reaction 1/2 [RhCl(CO)2]2(g) → Rh(s) + 1/2 Cl2(g) + 2 CO(g) by RPBE//rev-vdW-DF2 (remark: this method missed its lab check, putting depositions too far uphill) -> ΔE$_{el}$ for the reaction 2.57 eV, reaction free energy ΔG(T = 200 °C, p$_i$ = 1 bar for each gas) 1.13 eV, reaction free energy ΔG(T = 300 °C, p$_i$ = 1 bar for each gas) 0.85 eV, reaction free energy ΔG(T = 400 °C, p$_i$ = 1 bar for each gas) 0.59 eV